Simulation summary

- appearance of H⁺ from gaseous GaH3(NH3) under electron impact (co-products: GaH2(NH3) + 2 e⁻): B2GP-PLYP-D3(BJ)//ωB97X-D3(BJ) (remark: not checked against measurements) thermochemical threshold energy at 0 K 17.07 eV
- gas-phase dissociative electron attachment e⁻ + MoCl4(NEt2) → MoCl3(NEt2) + Cl⁻: PBE0-D3(BJ)//ωB97X-D3(BJ) (remark: not checked against measurements) thermochemical threshold energy at 0 K -1.15 eV
- the gas-phase dissociative electron attachment e⁻ + Zr(SH)3 → Zr(SH)2 + SH⁻: B2GP-PLYP-D3(BJ)//ωB97X-D3(BJ) (remark: not checked against measurements; a ground state's spin is unsure) thermochemical threshold energy at 0 K 1.87 eV
- electron-impact fragmentation of TeCl(NCO) gas into the positive ion TeCl⁺ and the negative ion NCO⁻: r2SCAN-D4//ωB97X-D3(BJ) (remark: not checked against measurements) thermochemical threshold energy at 0 K 7.82 eV
- process e⁻ + AlCl2(OH) → AlCl2⁻ + OH (DEA, gas phase): B2GP-PLYP-D3(BJ)//ωB97X-D3(BJ) (remark: not checked against measurements) thermochemical threshold energy at 0 K 3.14 eV
- electron-induced dipolar dissociation (DD) of an isolated Ni(NH2) molecule into Ni⁺ and [NH2]⁻: CCSD(T)//ωB97X-D3(BJ) (remark: not checked against measurements; spin-contaminated) thermochemical threshold energy at 0 K 9.75 eV
- gas-phase ion-pair formation e⁻ + InH3(py) → InH2(py)⁺ + H⁻ + e⁻, py: pyridine: r2SCAN-D4//ωB97X-D3(BJ) (remark: not checked against measurements) thermochemical threshold energy at 0 K 7.65 eV
- gas-phase dissociative ionization e⁻ + Mg(NH2)(NEtMe) → Mg(NEtMe) + NH2⁺ + 2 e⁻: PBE0-D3(BJ)//ωB97X-D3(BJ) (remark: not checked against measurements) thermochemical threshold energy at 0 K 14.49 eV
- dipolar dissociation (DD) channel e⁻ + CClI → Cl⁻ + [CI]⁺ + e⁻ (gas phase): CCSD(T)//ωB97X-D3(BJ) (remark: not checked against measurements) thermochemical threshold energy at 0 K 8.19 eV
- the gas-phase ion-pair formation e⁻ + SbMe2(SMe) → SbMe(SMe)⁺ + CH3⁻ + e⁻: B2GP-PLYP-D3(BJ)//ωB97X-D3(BJ) (remark: not checked against measurements) thermochemical threshold energy at 0 K 9.34 eV
- the gas-phase dissociative electron attachment e⁻ + ZnEt(nPr) → ZnEt + nPr⁻: ωB97M-V//ωB97X-D3(BJ) (remark: not checked against measurements) thermochemical threshold energy at 0 K 2.93 eV
- appearance of Cl⁺ from gaseous MoClBr2 under electron impact (co-products: MoBr2 + 2 e⁻): B2GP-PLYP-D3(BJ)//ωB97X-D3(BJ) (remark: not checked against measurements) thermochemical threshold energy at 0 K 16.87 eV
- the gas-phase dissociative ionization e⁻ + AlOF2 → AlOF + F⁺ + 2 e⁻: PBE0-D3(BJ)//ωB97X-D3(BJ) (remark: not checked against measurements) thermochemical threshold energy at 0 K 22.38 eV
- the gas-phase dissociative electron attachment e⁻ + CoCp(PH3) → Co(PH3)⁻ (rearranged) + Cp: ωB97M-V//ωB97X-D3(BJ) (remark: not checked against measurements) thermochemical threshold energy at 0 K 2.79 eV
- dipolar dissociation (DD) channel e⁻ + AsFBr → F⁻ + [AsBr]⁺ + e⁻ (gas phase): B2GP-PLYP-D3(BJ)//ωB97X-D3(BJ) (remark: not checked against measurements) thermochemical threshold energy at 0 K 9.62 eV
- process e⁻ + Fe(C2H4)(CO)4 → Fe(CO)4⁻ + C2H4 (DEA, gas phase): ωB97M-V//ωB97X-D3(BJ) (remark: not checked against measurements; the double hybrid and the other functionals disagree) thermochemical threshold energy at 0 K -0.82 eV
- gas-phase dissociative electron attachment e⁻ + BBr3(PMe3) → BBr2(PMe3) + Br⁻: PBE0-D3(BJ)//ωB97X-D3(BJ) (remark: not checked against measurements) thermochemical threshold energy at 0 K 0.59 eV
- F atom elimination from IrF2(NH2) upon gas-phase electron capture to leave the IrF(NH2)⁻ anion: CCSD(T)//ωB97X-D3(BJ) (remark: not checked against measurements) thermochemical threshold energy at 0 K 1.82 eV
- O atom elimination from SeO2Cl2 upon gas-phase electron capture to leave the SeOCl2⁻ anion: CCSD(T)//ωB97X-D3(BJ) (remark: not checked against measurements) thermochemical threshold energy at 0 K -0.43 eV
- gas-phase dissociative electron attachment e⁻ + SnH2Ph → SnH2⁻ + Ph: CCSD(T)//ωB97X-D3(BJ) (remark: not checked against measurements) thermochemical threshold energy at 0 K 1.02 eV
- the gas-phase ion-pair formation e⁻ + CoBr → Co⁺ + Br⁻ + e⁻: r2SCAN-D4//ωB97X-D3(BJ) (remark: not checked against measurements; the double hybrid and the other functionals disagree) thermochemical threshold energy at 0 K 8.12 eV
- the gas-phase dissociative electron attachment e⁻ + SbHF2 → SbHF + F⁻: PBE0-D3(BJ)//ωB97X-D3(BJ) (remark: not checked against measurements) thermochemical threshold energy at 0 K 1.28 eV
- the gas-phase dissociative electron attachment e⁻ + SiMe2(CF3) → SiMe2 + CF3⁻: B2GP-PLYP-D3(BJ)//ωB97X-D3(BJ) (remark: not checked against measurements) thermochemical threshold energy at 0 K 1.04 eV
- gas-phase dissociative electron attachment e⁻ + ZnMe(NiPr2) → Zn(NiPr2)⁻ + CH3: B2GP-PLYP-D3(BJ)//ωB97X-D3(BJ) (remark: not checked against measurements) thermochemical threshold energy at 0 K 1.96 eV
- the gas-phase dissociative electron attachment e⁻ + V(O)Me2 → VMe2 + O⁻: PBE0-D3(BJ)//ωB97X-D3(BJ) (remark: not checked against measurements) thermochemical threshold energy at 0 K 4.86 eV
- the gas-phase dissociative electron attachment e⁻ + iPr-amd → CH3CNCH(CH3)2 + NiPr⁻, parent molecule: the neutral radical of the N,N'-diisopropylacetamidinato ligand: ωB97M-V//ωB97X-D3(BJ) (remark: not checked against measurements) thermochemical threshold energy at 0 K 3.24 eV
- dipolar dissociation (DD) channel e⁻ + MoF2(NH2) → F⁻ + [MoF(NH2)]⁺ + e⁻ (gas phase): B2GP-PLYP-D3(BJ)//ωB97X-D3(BJ) (remark: not checked against measurements) thermochemical threshold energy at 0 K 9.84 eV
- the gas-phase dissociative electron attachment e⁻ + Zr(tBu)Cl3 → Zr(tBu)Cl2 + Cl⁻: r2SCAN-D4//ωB97X-D3(BJ) (remark: not checked against measurements) thermochemical threshold energy at 0 K 1.49 eV
- the gas-phase dissociative ionization e⁻ + Ti(vinyl)Cl3 → Ti(vinyl)Cl2 + Cl⁺ + 2 e⁻: B2GP-PLYP-D3(BJ)//ωB97X-D3(BJ) (remark: not checked against measurements) thermochemical threshold energy at 0 K 17.06 eV
- gas-phase dissociative ionization e⁻ + Zn(OiPr)2 → Zn(OiPr) + OiPr⁺ (rearranged) + 2 e⁻: PBE0-D3(BJ)//ωB97X-D3(BJ) (remark: not checked against measurements) thermochemical threshold energy at 0 K 9.12 eV
- electron-impact cracking of MoF4Cl gas to MoF3Cl⁺ + F + 2e⁻: B2GP-PLYP-D3(BJ)//ωB97X-D3(BJ) (remark: not checked against measurements) thermochemical threshold energy at 0 K 13.12 eV
- gas-phase dissociative electron attachment e⁻ + BMe3 → BMe2 + CH3⁻: B2GP-PLYP-D3(BJ)//ωB97X-D3(BJ) (remark: not checked against measurements) thermochemical threshold energy at 0 K 4.37 eV